DFT results

We ran DFT-r2SCAN on Mg at the Si position in beta-Si3N4 [P63/m, #176] (remark: the spin is unsure; this charge state isn't settled) and found that its μ_Mg in the PAW sphere at defect charge state q = 0 is -0.01 Bohr magnetons.

When Fe at the Zr position in monoclinic ZrO2 [P21/c, #14] (charge -1, spin 5/2, about C1 symmetry, nucleus: O with 3 Zr at 2.12 to 2.20 Å and 1 Fe at 2.34 Å, 2.34 Å from the atom with the most spin) is calculated with PBEsol on HSE06 geometries, the isotropic ¹⁷O hyperfine constant A_iso is -6.67 MHz, the electron–nuclear dipolar coupling constant T for ¹⁷O (A∥ = A_iso + 2T) is -1.78 MHz, the ¹⁷O C_Q is -1.25 MHz and the atomic spin population (Voronoi partitioning) is 0.052 electrons.

When the gas-phase dissociation In(OEt) → In + OEt is calculated with PBE0-D3(BJ)//ωB97X-D3(BJ) (remark: not checked against measurements; a structure keeps a stray imaginary mode), the bond strength (BDE, 0 K) is 3.21 eV.

When Mo(CH3)F5* on Mo(321) is calculated with rev-vdW-DF2 (remark: some starts fell apart, so it may be short-lived), the total net Bader charge summed over the adsorbate atoms is -1.82 e, the change in work function due to adsorption of one adsorbate per 1.11 nm² is 0.74 eV and the upper end of the adsorbate's harmonic vibrational spectrum is 2999 cm-1.

When the aqueous oxidation of the Ge-H bond of GeH(GeH3)2-H (a cluster model of germanium) by H2SO5 (3 further explicit waters, etchant at 1 mol/L, its parts already together, one-step oxidation) is calculated with r2SCAN-D4/SMD//B3LYP-D4 (remark: this method missed its lab check; B3LYP-D4 and ωB97M-V disagree, so the saddle may be misplaced; ωB97M-V's barriers for Ge and SiGe are far above those from measured etch rates), the ΔG‡(25 °C, largest rise from reactants or any earlier minimum) is 62.1 kJ/mol and the decadic logarithm of the Eyring–Polanyi rate per bond in s⁻¹ at 25 °C with the pre-formed etchant complex at 1 mol dm⁻³ is 1.9.

We ran ωB97X-D3(BJ) on gaseous RhH(PF3)3 (name: hydridotris(trifluorophosphine)rhodium) and found that its Rh–H separation is 1.617 angstrom, its distance from the Rh centre to the nearest ligand P atom is 2.193 angstrom, its max. central atom-ligand distance d(Rh-P) is 2.198 angstrom, its smallest H–Rh–P valence angle is 78 degrees, its maximum H–Rh–P valence angle is 178 degrees and its smallest ∠(P–Rh–P) is 100 degrees.

We ran HSE06-D3(BJ)//r2SCAN+rVV10 on the reaction O-H* + Hf(NEtMe)4 → O-Hf(NEtMe)3* + HNEtMe (first ligand exchange) on hydroxylated α-Al2O3(0001) with 15.3 bridging OH/nm² (in-plane supercell area 1.37 nm²) (remark: not checked against measurements) and found that its energy of adsorption before reaction, with negative values for bound states is -1.45 eV, its energy of the separated products relative to the separated reactants, at the best site found is -2.41 eV and its reaction energy from separated reactants to adsorbed products, before desorption is -0.97 eV.

We ran DFT-r2SCAN on a Zn atom (neighbours O at 1.90, 2.05 and 2.07 Å; H at 1.74 Å; nearest metal Zn at 2.83 Å; 1.74 Å from the defect) at an O vacancy holding one H (charge 0; as H on metal; the missing O was bonded to 1 In, 1 Ga and 1 Zn; nearest metals Ga at 1.9 Å, In at 2.0 Å, Zn at 2.3 Å, In at 2.8 Å and Ga at 3.0 Å) in amorphous indium gallium zinc oxide with an atomic ratio of In:Ga:Zn = 3:2:1 (remark: a learned potential made the glass; it may ionize in a larger cell; this form is never the stable one in HSE06) and found that its s-projected atomic spin population (PAW sphere) is 0.008 electrons, its p spin population ρ_p inside the atom's PAW sphere is 0.008 electrons and its local d spin magnetization in the PAW sphere is 0.003 electrons.